Simulation summary

Crystal  System  Method  Remark  Result
Al<sub>2</sub>O<sub>3</sub>/GaN(0001) interface with a nearby nitrogen vacancy  6.1 Å into the GaN from interface 2, the N face, (000-1), of GaN against Al2O3, at a site bonded to 4 Ga  hybrid DFT (HSE06)  one site in one model; a metastable level; not converged with the cell's size; this method missed its lab check  vertical level above valence band of GaN (charge +3 to +2) 1.78 eV; relaxation energy after the vertical transition (charge +3 to +2) 0.98 eV; vertical level above valence band of GaN (charge +2 to +3) -0.12 eV; relaxation energy after the vertical transition (charge +2 to +3) 0.92 eV; mass-weighted displacement ΔQ between the charge states (+3/+2) 3.9 amu^½ Å
O vacancy near the interface of SiO<sub>2</sub> on polar GaN surfaces  5.8 Å into the amorphous SiO2 from interface 1, the Ga face, (0001), of GaN against SiO2, at a site bonded to 2 Si  hybrid DFT (HSE06)  one site in one model; a metastable level; includes a wider rearrangement of the stack; not converged with the cell's size; this method missed its lab check; includes rebonding  vertical level above valence band of GaN (charge +1 to +2) 0.31 eV; relaxation energy after the vertical transition (charge +1 to +2) 2.83 eV; mass-weighted displacement ΔQ between the charge states (+2/+1) 31.2 amu^½ Å